Computed values

amorphous SiO2 with 4.1 OH per nm², reaction O-H* + SiH3(NsBu2) → O-SiH3* + HNsBu2 (first ligand exchange; NsBu2 = di-sec-butylamido), 1.45 nm² cell by HSE06-D3(BJ)//r2SCAN+rVV10 (remark: one patch of a glass that a learned potential made) → computed pre-reaction bandgap of the thin slab with surface states included 7.32 eV, energy of the slab's highest occupied state with respect to vacuum prior to reaction -9.09 eV, E_LUMO of the slab vs. vacuum (before the step) -1.78 eV, computed thin-slab E_g including surface states after reaction and desorption of any gaseous byproduct 7.32 eV, energy of the slab's highest occupied state with respect to vacuum after reaction and desorption of any gaseous byproduct -8.95 eV, slab LUMO energy relative to vacuum after the reaction step (any gaseous product removed) -1.63 eV